monoclinic hafnium(IV) oxide [P2₁/c], tantalum atom occupying a hafnium lattice site, net charge +1 e by DFT-HSE06 → d(Ta–O) for the 6th nearest O atom 2.17 angstrom, bond-stretching force constant k between Ta and its 6th closest O atom 1.2 eV/Å², d(Ta–O) for the 7th nearest O atom 2.19 angstrom, bond-stretching force constant k between Ta and its 7th closest O atom -1.4 eV/Å²
corundum-type gallium sesquioxide, tantalum atom occupying a gallium lattice site, net charge +2 e by DFT-PBEsol → d(Ta–O) for the 3 closest O atoms 1.92 angstrom, Ta–O stretching force constant for the 3 nearest O neighbors 15.6 eV/Å², interatomic distance r between Ta and its 4th–6th closest O atoms 2.07 angstrom, Ta–O stretching force constant for the 4th to 6th nearest O atoms 5.3 eV/Å²